First-principles data

rev-vdW-DF2 gives Pd_1 on monolayer MoSe2 (remark: the same calculation in r2SCAN+rVV10 missed its lab check on metal adatoms) an adsorption energy from the free atom (negative if bound) of -2.169 eV.
rev-vdW-DF2 gives a lone Ru adatom on an octahedrally coordinated (1T) HfSe2 monolayer (remark: the same calculation in r2SCAN+rVV10 missed its lab check on metal adatoms) an adsorption energy from the free atom (negative if bound) of -4.765 eV.